compound	system	functional	remark	result
amorphous TiO₂ with 4.1 OH/nm²	reaction O-H* + HfCl4 → O-HfCl3* + HCl at a full inhibitor layer of acetylacetone (enol) (bound by Hacac + OH* → C5H7O2* + H2O; 2.0 per nm²), less one molecule per cell,, lateral cell area 1.46 nm², under 10 Pa of gas	transition-state theory on optB88-vdW//r2SCAN+rVV10	not checked against measurements; one patch of a glass that a learned potential made; with estimated vibrations	Arrhenius activation energy of the surface reaction starting from the adsorbed state at 250 °C 0.76 eV; log k (base 10, k in s⁻¹) for the surface reaction from the adsorbed state at 250 °C 5.8; base-10 logarithm of the reverse rate coefficient in s⁻¹ at 250 °C 6.9; −k_B d ln k_des/d(1/T) of the gaseous product at 250 °C 0.41 eV; log10(k_des/s⁻¹) of the gaseous product at 250 °C 11.9; log10 of the reactive sticking probability at 250 °C 0.0
amorphous Si₃N₄ surface with 4.3 NH₂ nm⁻² and 4.3 NH nm⁻²	reaction N-H* + PH2(tBu) → N-PH(tBu)* + H2 (PH2(tBu) = (tert-butyl)phosphine), lateral cell area 1.16 nm², under 10 Pa of gas	transition-state theory on rev-vdW-DF2//r2SCAN+rVV10	this method missed its lab check on sticking probabilities; its edge-sharing tetrahedra may be unusually reactive; one patch of a glass that a learned potential made; the slab has a lower form; with estimated vibrations	Arrhenius activation energy of the surface reaction starting from the adsorbed state at 250 °C 2.05 eV; log k (base 10, k in s⁻¹) for the surface reaction from the adsorbed state at 250 °C -8.9; base-10 logarithm of the reverse rate coefficient in s⁻¹ at 250 °C -4.6; log10 of the reactive sticking probability at 250 °C -21.7
clean TiN(100)	reaction Mo(C6H6)2 → C12H11Mo* + H* (by C-H scission, on the surface's metal atoms) at a full inhibitor layer of aniline (bound by aniline → C6H6N* + ½ H2; 4.5 per nm²), less one molecule per cell,, lateral cell area 1.78 nm², under 10 Pa of gas	transition-state theory on rev-vdW-DF2//r2SCAN+rVV10	not checked against measurements; other bonds change too; with estimated vibrations	Arrhenius activation energy of the surface reaction starting from the adsorbed state at 250 °C 0.94 eV; log k (base 10, k in s⁻¹) for the surface reaction from the adsorbed state at 250 °C 3.7
methylated amorphous SiO2 (a model of SiOCH), with 2.8 Si-CH3 and 1.4 OH per nm², carrying the product of O-H* + Ru(EtCp)2 → O-Ru(EtCp)* + EtCpH	reaction Ru(EtCp)* + H2 → RuH* + EtCpH, lateral cell area 1.45 nm², under 10 Pa of gas	transition-state theory on HSE06-D3(BJ)//r2SCAN+rVV10	not checked against measurements; a lower path may exist; a spin crossing wasn't calculated; one patch of a glass that a learned potential made; the precursor's own reaction is doubtful; the slab may have a lower form	Arrhenius activation energy of the surface reaction starting from the adsorbed state at 250 °C 1.86 eV; log k (base 10, k in s⁻¹) for the surface reaction from the adsorbed state at 250 °C -4.6; base-10 logarithm of the reverse rate coefficient in s⁻¹ at 250 °C 12.8; base-10 logarithm of the per-site forward rate in s⁻¹ at 250 °C, assuming no reverse reaction -10.5